{"formula": "Ca₇Ga₃N₂", "sg": "Cmmm, No. 65", "xc": "r²SCAN", "bulk modulus B [GPa]": 49}
{"formula": "Cd₂TeSe", "sg": "R3m, No. 160", "xc": "HSE06", "theoretical VBM–CBM gap [eV]": 1.06}
{"formula": "Al₂BiAs", "sg": "P-4m2, No. 115", "xc": "ensemble Monte Carlo (on r2SCAN's valleys corrected by HSE06)", "electron drift velocity reduction from E_peak to 2E_peak [%]": 11, "electron peak velocity v_peak [10⁷ cm/s]": 1.73, "E-field to attain 90% of max. electron velocity [kV/cm]": 3.7, "Monte Carlo electron mobility along the field [cm² V⁻¹ s⁻¹]": 7900}
{"formula": "SrGa₄O₇", "sg": "C2/c, No. 15", "xc": "HSE06 with spin-orbit coupling", "m*_DOS,e (n side) [mₑ]": 0.39, "theoretical Eg^dir − Eg [eV]": 0.00}